First-principles data

molybdenum (111) surface with adsorbed CH₃, supercell area of 1.2 nm² / r²SCAN+rVV10//rev-vdW-DF2 / mean adsorption energy per adsorbate (negative if bound) (0.8 per nm²) -2.43 eV / mean adsorption energy per adsorbate (negative if bound) (3.3 per nm²) -2.47 eV / mean adsorption energy per adsorbate (negative if bound) (5.8 per nm²) -2.44 eV / mean adsorption energy per adsorbate (negative if bound) (7.5 per nm²) -2.37 eV / mean adsorption energy per adsorbate (negative if bound) (9.2 per nm²) -2.18 eV / mean adsorption energy per adsorbate (negative if bound) (10.0 per nm²) -2.05 eV
oxygen interstitial in a-In₂O₃, where at net charge 0 the defect is a peroxide dumbbell, its two O ends bound to In at 2.21/2.45/2.57 Å and 2.18/2.23 Å respectively / DD-PBE0 (remark: a learned potential made the glass; not checked against measurements, and a related check on crystals missed; a single hole may be bound too weakly; one site in one model; a lower form of another sort isn't counted) / transition level below conduction band (0/-1) 0.07 eV / transition level below conduction band (-1/-2) 1.32 eV / transition level above valence band (0/-1) 2.56 eV / transition level above valence band (-1/-2) 1.31 eV